Computed values

| formula | space group | functional | result |
|---|---|---|---|
| CsKPbO3 | C2/c | r2SCAN + SOC | valence spin splitting 0.00 meV; valence spin splitting coefficient α 0.00 eV Å; conduction spin splitting 0.00 meV; conduction spin splitting coefficient α 0.00 eV Å |
| C11H14Cl2N2Sn | P-1 | r2SCAN + SOC | valence spin splitting 0.00 meV; valence spin splitting coefficient α 0.00 eV Å; conduction spin splitting 0.00 meV; conduction spin splitting coefficient α 0.00 eV Å |
| Ba2TiTaS6 | R-3m | r2SCAN + SOC | valence spin splitting 0.00 meV; valence spin splitting coefficient α 0.00 eV Å; conduction split off energy 0.14 eV; conduction spin splitting 0.00 meV; conduction spin splitting coefficient α 0.00 eV Å |
| TlAgSO4 | P63 | r2SCAN + SOC | valence spin splitting 4 meV; conduction spin splitting 0.00 meV; conduction spin splitting coefficient α 0.06 eV Å |
| K2UO2I4 | C2/m | r2SCAN + SOC | valence spin splitting 0.00 meV; valence spin splitting coefficient α 0.00 eV Å; conduction spin splitting 0.00 meV; conduction spin splitting coefficient α 0.00 eV Å |
| Ba5Pt2O9 | P321 | r2SCAN + SOC | valence spin splitting 8 meV; valence spin splitting coefficient α 0.08 eV Å; conduction spin splitting 1 meV |
| KScCl2F2 | P4/mmm | r2SCAN + SOC | valence spin splitting 0.00 meV; valence spin splitting coefficient α 0.00 eV Å; conduction spin splitting 0.00 meV; conduction spin splitting coefficient α 0.00 eV Å |
| K2CaSn2S4 | C2/m | r2SCAN + SOC | valence spin splitting 0.00 meV; valence spin splitting coefficient α 0.00 eV Å; conduction spin splitting 0.00 meV; conduction spin splitting coefficient α 0.00 eV Å |
| Lu5Y11O24 | P1 | r2SCAN + SOC | valence spin splitting 43 meV; valence spin splitting coefficient α 0.16 eV Å; conduction spin splitting 0.00 meV |
| SrGeTe3 | P21/c | r2SCAN + SOC | valence spin splitting 0.00 meV; valence spin splitting coefficient α 0.00 eV Å; conduction spin splitting 0.00 meV; conduction spin splitting coefficient α 0.00 eV Å |
| KLiSnSe2 | C2/m | r2SCAN + SOC | valence spin splitting 0.00 meV; valence spin splitting coefficient α 0.00 eV Å; conduction spin splitting 0.00 meV; conduction spin splitting coefficient α 0.00 eV Å |
| KBBr4 | Pmn21 | r2SCAN + SOC | valence spin splitting 10 meV; valence spin splitting coefficient α 0.12 eV Å; conduction spin splitting 0.00 meV |
| C30H40S2 | P-1 | r2SCAN + SOC | valence spin splitting 0.00 meV; valence spin splitting coefficient α 0.00 eV Å; conduction spin splitting 0.00 meV; conduction spin splitting coefficient α 0.00 eV Å |
| Cs2Tl2CaCl6 | C2/m | r2SCAN + SOC | valence spin splitting 0.00 meV; valence spin splitting coefficient α 0.00 eV Å; conduction spin splitting 0.00 meV; conduction spin splitting coefficient α 0.00 eV Å |
| NaLiTa2S4 | P-3m1 | r2SCAN + SOC | valence spin splitting 0.00 meV; valence spin splitting coefficient α 0.00 eV Å; conduction spin splitting 0.00 meV; conduction spin splitting coefficient α 0.00 eV Å |
| Li2HfO3 | C2/c | r2SCAN + SOC | valence spin splitting 0.00 meV; valence spin splitting coefficient α 0.00 eV Å; conduction spin splitting 0.00 meV; conduction spin splitting coefficient α 0.00 eV Å |